compound; space group; case; method; remark; result
In-Ga-Zn oxide (amorphous, 1:1:2 metal atomic ratio); -; "O atom (bonded to 1 In and 2 Ga; 3.46 Å from the defect) at interstitial H (charge +1; as a hydroxyl; nearest metals Zn at 2.5 Å, Zn at 2.5 Å, In at 2.7 Å, In at 2.7 Å and In at 2.7 Å)"; LAK on r²SCAN geometries; "such values missed their lab check; a learned potential made the glass; includes a lasting rearrangement of the glass"; oxygen-17 quadrupolar coupling C_Q -3.59 MHz
alpha-quartz GeO2; P3_121, no. 152; Cl_i diffusion, path: the lowest for long-range travel along one line, charge -1; PBEsol; not checked against measurements; migration barrier 0.12 eV
LiNbO3-type LiTaO3; -; Pd-on-Li substitution, under the most favourable growth conditions for the dopant, Δμ_Pd = 0 eV and Δμ_Li = -3.27 eV relative to the elemental phases; r²SCAN with HSE06 band edges; not checked against measurements; "E_f(q = +3, EF = E_VBM) -6.33 eV; E_f(q = +2, EF = E_VBM) -3.90 eV; E_f(q = +1, EF = E_VBM) -1.43 eV; E_f(q = 0, EF = E_VBM) 2.12 eV; E_f(q = -1, EF = E_VBM) 5.77 eV; defect formation energy E^f for a mid-gap Fermi level 1.29 eV"
Si-substituted InSb (F-43m, 3.12% Si occupancy on the In site, 4.5×10²⁰ cm⁻³); -; without spin-orbit coupling, r2SCAN+rVV10 cell size and shape kept as before doping, periodically spaced neutral dopants; r²SCAN; the same calculation in HSE06 missed its lab check; "Moss–Burstein shift from rigid-band filling of the pure host to the same electron concentration 1.016 eV; electron effective mass from the plasma frequency (undoped host, rigid bands, same n) 0.181 m₀; unscreened plasmon energy of the undoped host at matched electron density in the rigid-band approximation (RBA) 1.86 eV"
In-Ga-Zn oxide (amorphous, 1:1:4 metal atomic ratio); -; "Zn atom (bonded to 5 O; 3.63 Å from the defect) at an O vacancy holding one H (charge +1; as H on metal; the missing O was bonded to 1 Ga and 2 Zn; nearest metals Ga at 1.8 Å, Zn at 2.1 Å, Zn at 2.8 Å, Zn at 3.2 Å and Zn at 3.3 Å)"; r²SCAN; "not checked against measurements; a learned potential made the glass; without the cell's charged background, about 0.2 eV higher per unit of positive charge; with the core hole its sign may differ"; "initial-state Zn 1s core-level shift (CLS) from the mean Zn binding energy in the defect-free film 0.15 eV; ΔEB(Zn 1s, initial state) with respect to the same site in the defect-free cell 0.03 eV"
HfZrO4; Pc, no. 7; Ta-on-Hf substitution complexed with an Al-on-Hf substitution, polar orthorhombic phase, Hf and Zr in alternate (001) planes, charge +1, spin 1/2, about C1 symmetry, nucleus: Ta with 7 O at 1.92 to 2.28 Å, part of the defect, 4.18 Å from the atom with the most spin; r²SCAN on HSE06 geometries; -; spin-up minus spin-down electron count in the atom's Voronoi cell 0.000 electrons
amorphous In-Ga oxide (In:Ga = 2:1); -; "O atom (bonded to 2 In and 1 Ga; 2.75 Å from the defect) at interstitial H (charge -1; as H on metal; nearest metals Ga at 1.7 Å, In at 1.9 Å, Ga at 3.0 Å, In at 3.2 Å and In at 3.4 Å)"; r²SCAN; "such values missed their lab check; a learned potential made the glass; the structure isn't a minimum in HSE06; usually not the lowest form at this charge"; "oxygen-17 quadrupolar coupling C_Q 5.63 MHz; quadrupolar asymmetry parameter ηQ 0.76"
first-order saddle point on the gas-phase protolysis pathway from Sn(CH3)4 + PH3 to Sn(CH3)3(PH2) + CH4; -; along the singlet reaction coordinate; ωB97X-D3(BJ); -; "unsigned imaginary frequency νi 1445 1/cm; r_Sn–H (extra reactant–reactant bond) 2.02 Å; Mayer bond order of the additional Sn–H bond between the two reactants 0.17; Hirshfeld charge of the first reactant fragment 0.27 e"
initially bare amorphous HfO2, then modified (O replaced by 2 Br: 2.5 per nm²); -; recoil ejection of HfBr from the surface, kick along the outward normal to the group HfBr as a whole with ligands that it shared with its neighbours, which has 3 Hf-O, 3 Hf-Br and 1 Br-Hf bonds to the surface and whose Hf lies 1.62 Å below the highest atom, 1.19 nm² cell at 0 K; r²SCAN molecular dynamics; "not checked against measurements; it passes close to another atom; a learned potential made the glass; the threshold for a recoil of one of its atoms alone could be quite different"; ejection threshold energy, Hf leaving as HfBr4 19.9 eV
gaseous Ir(cod); -; name: (1,5-cyclooctadiene)iridium; binary-encounter-Bethe (BEB) theory on G0W0 levels//ωB97X-D3(BJ); not checked against measurements; "total electron ionization (EI) cross-section maximum 32.0 Å²; electron energy at the peak of the ionisation cross section 68 eV"
(101)-oriented alpha-cristobalite SiO2 with a silanol number of 4.9 OH/nm2 (all single silanols); -; "reaction O-SiHCl2* + H2 → O-SiH2Cl* + HCl (co-reactant's ligand exchange; following O-H* + SiHCl3 → O-SiHCl2* + HCl; the grafted Si is bonded to one O of the surface), periodic cell with a 1.63 nm² cross section"; r²SCAN+rVV10; this method missed its lab check on barriers; "forward barrier from the adsorbed state 2.03 eV; TS energy relative to isolated reactants 1.98 eV; E(TS) − E(adsorbed products) 1.11 eV"
thermal ALD of Ni2Si on Ni-terminated δ-Ni2Si(100) (axes b < a < c) from NiCp2, then Si2Cl6, then H2; -; doses: 10 Pa for 2 s then 100 Pa for 10 s then 100 Pa for 10 s, with 5 s purges; a mean-field microkinetic model on r²SCAN+rVV10//rev-vdW-DF2 (worse than guessing on published processes); "this model missed its lab check; the model has no sink for the precursor's carbon, so any that stays limits growth; no growth of Ni2Si; that may be false, as this functional puts deposition too far uphill; not yet steady"; "net growth per cycle of nickel at a deposition temperature of 100 °C 0.012 atoms/nm²; net growth per cycle of silicon at a deposition temperature of 100 °C 0.014 atoms/nm²"
amorphous-phase In2O3; -; "H atom (neighbours In at 2.05 Å (which has 4 O), In at 2.08 Å (5 O), In at 2.44 Å (5 O); nearest O at 2.56 and 2.65 Å) at interstitial H (charge -1; as H on metal; nearest metals In at 2.0 Å, In at 2.1 Å, In at 2.4 Å, In at 2.8 Å and In at 3.3 Å)"; r²SCAN; "such values missed their lab check, which had only other elements; a learned potential made the glass; usually not the lowest form at this charge"; "²H NMR quadrupolar coupling parameter C_Q -0.023 MHz; quadrupolar asymmetry parameter ηQ 0.58"
amorphous oxide of In and Ga in the atomic ratio 3:1; -; "O atom (bonded to 2 In and 1 Ga; to 2 In and 2 Ga without the defect; 2.48 Å from the defect) at an O vacancy with one H 3.7 Å away (charge -1; as H on metal; the missing O was bonded to 2 In and 1 Ga; the metals nearest to the vacant site are In at 2.0 Å, In at 2.0 Å, In at 3.4 Å, In at 3.4 Å and In at 3.5 Å)"; r²SCAN; "not checked against measurements; a learned potential made the glass; metals trap two of the electrons, and in HSE06 such forms are almost never as stable as charge +1; without the cell's charged background, about 0.2 eV higher per unit of positive charge; with the core hole its sign may differ"; "initial-state O 1s core-level shift (CLS) from the mean O binding energy in the defect-free film -0.24 eV; ΔEB(O 1s, initial state) with respect to the same site in the defect-free cell -0.66 eV"
W; Im-3m, no. 229; Re randomly substituted for W, N_defects/N_sites = 6.0/100; r²SCAN on PBEsol geometries; -; "approximate W share of the projected DOS at the Fermi level 92 %; approximate Re share of the projected DOS at the Fermi level 8 %"
clean Si(111) 2×2 adatom reconstruction; -; band of the umbrella of GeH3 bonded to Si (2 modes per cell) at the reacting site after the step Ge2H6(g) → GeH3* + GeH3* (at an adatom and the nearest rest atom (bare Si and bare Si)), lateral cell size 1.5 nm²; rev-vdW-DF2; "not checked against measurements; the product may have lower forms"; integrated IR absorption intensity per cell, polarised along the surface normal 200 km/mol
one O atom on a free-standing h-BN sheet, one layer thick, with a 21.8° tilt boundary of pentagonal and heptagonal rings containing B–B bonds; -; relaxed defect asymmetric between its two sides, one designated the upper; transition-state theory on HSE06-D3(BJ) on r²SCAN+rVV10 geometries; "not checked against measurements; bonds of the sheet break open; only between two bound sites, not for getting free; leaving the opening costs more; rough, by a factor of ten or more; no tunnelling"; "log₁₀ of the TST rate in s⁻¹ for crossing the sheet, starting where a guest arriving from above lands, 25 °C -24.7; log₁₀ of the TST rate in s⁻¹ for crossing the sheet, starting where a guest arriving from above lands, 400 °C -3.7"
zinc-blende GaAs; -; As vacancy complexed with a Si-on-As substitution, minimum-energy configuration at every charge state; HSE06; -; "relaxation volume ΔV_rel of the +2 charge state, Fermi energy at the valence band edge 21.8 Å3; charge-state +2 relaxation volume, Fermi level pinned to the conduction band edge 59.3 Å3; min. slope of formation energy vs. (001) biaxial tensile strain across orientational variants of the defect, q = +2, EF = VBM -120 meV/%; upper bound over defect orientations of the formation energy change per unit tensile biaxial strain in the (001) plane, charge +2, Fermi level at VBM -100 meV/%; lowest slope of formation energy vs. tensile strain among defect orientations, uniaxial stress along [110], charge +2, Fermi level at the valence band maximum -60 meV/%; maximum strain derivative of the defect formation energy over orientations, uniaxial tension along [110], charge state +2, Fermi level at the VBM -42 meV/%"
Mg in place of one Al atom 2.9 Å below the Al-terminated NiAl(100) surface; -; -; rev-vdW-DF2; -; "Mg height above the topmost atoms of the clean surface -2.83 Å; deviation of the magnesium atom from the regular lattice position 0.03 Å; distance between Mg and the closest Ni atom 2.57 Å; distance between Mg and the closest Al atom 2.81 Å; Mg Bader charge 1.51 e; maximum displacement of the host atoms 0.13 Å"
sinoite (Si2N2O); -; Ni-on-Si substitution, charge +1, spin 5/2, about C1 symmetry, nucleus: Si with 1 O at 1.61 Å and 3 N at 1.71 to 1.74 Å, 3.09 Å from the atom with the most spin, mean of 2 alike; r²SCAN on HSE06 geometries; -; spin-up minus spin-down electron count in the atom's Voronoi cell 0.003 electrons
reaction AlH3(N(CH3)3)* → AlH3* + N(CH3)3* on Rh(111) precovered with 1.9 acac per nm²; -; 1.57 nm² cell, acac: acetylacetonate; r²SCAN+rVV10//rev-vdW-DF2; "the same calculation in rev-vdW-DF2 missed its lab check on clean surfaces' barriers; the barrier may be too high, as the path starts above the reactants' lowest state; the clean surface was searched harder than the layer; only an estimate, as no saddle converged; the slab's lower magnetic state isn't used; the clean surface's cell may differ in width"; change in transition-state energy from the clean surface, with both energies relative to the gas 1.15 eV
wurtzite GaN with Lu on 33.3% of the cation sites; -; (0001) film at +3% biaxial strain, one quasi-random Ga32Lu16N48 cell, uniform polarization reversal through the layered hexagonal structure; PBEsol; "the same calculation in r2SCAN+rVV10 missed its lab check; real films switch at far lower fields"; "forward intrinsic coercive field (maximum-slope estimate from the switching path) 17.9 MV/cm; homogeneous-switching coercive field from the path's steepest slope, backward 17.9 MV/cm"
gaseous MoCp2H2; -; name: bis(cyclopentadienyl)dihydridomolybdenum; binary-encounter-Bethe (BEB) theory on G0W0 levels//ωB97X-D3(BJ); not checked against measurements; "total cross section for ionization by electron impact at 50 eV 31.5 Å²; total cross section for ionization by electron impact at 70 eV 32.6 Å²; total cross section for ionization by electron impact at 100 eV 31.2 Å²; total cross section for ionization by electron impact at 200 eV 24.3 Å²; total cross section for ionization by electron impact at 500 eV 14.1 Å²; total cross section for ionization by electron impact at 1000 eV 8.47 Å²"
MoN; Pnma, no. 62; C bound to the N vacancy, carbon with 6 Mo in its first coordination shell; r²SCAN; -; "closest C-Mo contact 2.13 Å; off-center displacement of C from the vacancy at the nearest ideal N site 0.03 Å"
H interstitial in 4:1:1 (In:Sn:Zn) amorphous In-Sn-Zn oxide; -; H attached to In (1.75 Å) and a second In (2.07 Å), 2.25 Å from the closest O, charge state q = -1; r²SCAN; "a learned potential made the glass; this method's wavenumbers just missed their lab check"; "highest-frequency H vibrational mode (harmonic) 1733 1/cm; Bader charge on H -0.42 e"
amorphous In-Ga-Zn oxide (In:Ga:Zn = 5:1:6); -; "metal with a share of the trapped electrons at an O vacancy holding one H (charge -1; with two electrons trapped on metals)"; LAK on r²SCAN geometries; "such values missed their lab check, which had only other elements; a learned potential made the glass; most sites may ionize in a larger cell; some sites aren't minima in HSE06; some sites include a lasting rearrangement of the glass; most sites are probably less stable than at charge +1"; mean magnitude of the ¹¹⁵In quadrupolar coupling constant C_Q over the 11 sites coordinated by 4 O 243 MHz
alpha-Al2O3(0001) bearing 5.1 terminal OH/nm² and 5.1 bridging OH/nm²; -; etch step *Al + *OH + HI(g) → *Al-I + H2O(g) (HI turning OH into H2O), periodic slab with a lateral area of 1.37 nm²; HSE06-D3(BJ)//r²SCAN+rVV10; -; "theoretical band gap of the thin slab before the reaction step, including surface states 6.73 eV; E_HOMO (slab, before reaction, vs. vacuum) -8.36 eV; slab LUMO energy vs. vacuum before the reaction step -1.63 eV; theoretical thin-slab band gap including surface states after the reaction step and removal of any gaseous product 5.61 eV; E_HOMO − E_vac of the slab (after the step, any gaseous product desorbed) -7.44 eV; position of the slab's lowest empty electronic level after the step and loss of any gaseous product (vacuum level set to zero) -1.83 eV"
gaseous HfCp2(OH); -; name: bis(cyclopentadienyl)(hydroxo)hafnium; G0W0@ωB97X-D3(BJ)//ωB97X-D3(BJ); not checked against measurements; ionization energy of occupied level 19, counted from the highest, degenerate levels grouped 39.3 eV
RuSi; Pm-3m, no. 221; vacancy-assisted Sb migration, from substitutional Sb on the Ru sublattice plus an Ru vacancy, the most stable pair having Sb on an Si site; r²SCAN; "not checked against measurements; may not be converged with the cell's size; the host rearranges differently round the pair and the lone vacancy"; binding energy of the solute–vacancy pair (positive values mean binding) 0.75 eV
bare wurtzite ZnO(10-10); -; "etch step (*Br)2(*O)2(*OH)Zn → the surface without it + ZnBr2(g) (ZnBr2 leaving; once the site has reacted with 2 HBr), 1.34 nm² cell"; ωB97M-V//r²SCAN+rVV10; "not checked against measurements; it's only for a move to another site"; ΔEr for forming the adsorbed products, before they desorb 0.16 eV
bare Ir(111) surface; -; ordered monolayer of the amine C12H27N (R-NH2 → RNH2*, R = dodecyl), Γ = 5.24 molecules nm⁻², 1/cell; optB88-vdW on rev-vdW-DF2 geometries; "this kind of calculation missed its lab check; such changes were mostly too negative; noisy by about 0.05 eV"; work function shift ΔΦ on coating -3.69 eV
the gas-phase protolysis MoCl2I2 + HI → MoClI3 + HCl; -; -; transition-state theory with Eckart tunneling on r²SCAN-D4//ωB97X-D3(BJ); "the same calculation in ωB97M-V missed its lab check on rates; part of the path wasn't followed, so the barrier may be higher"; "log10 of the high-pressure-limit rate constant (cm³ molecule⁻¹ s⁻¹) at 100 °C -19.2; log10 of the high-pressure-limit rate constant (cm³ molecule⁻¹ s⁻¹) at 200 °C -18.0; log10 of the high-pressure-limit rate constant (cm³ molecule⁻¹ s⁻¹) at 300 °C -17.1; log10 of the high-pressure-limit rate constant (cm³ molecule⁻¹ s⁻¹) at 400 °C -16.5"